First-principles data

Within r²SCAN+rVV10, a single Bi adatom on Si(111), with one F on each top Si atom (remark: the adatom is metastable, as it's lower once it enters or rearranges the surface; an idealized termination) is found to have a distance to the closest F atom at the energetically most favorable site of 3.56 Å, a height above the topmost atom of the clean surface at the most stable adsorption site of 2.76 Å, a net atomic charge from Bader analysis at the most stable site of 0.09 e and an abs(ms) of the adatom from Hirshfeld partitioning, lowest-energy adsorption site of 2.84 μB.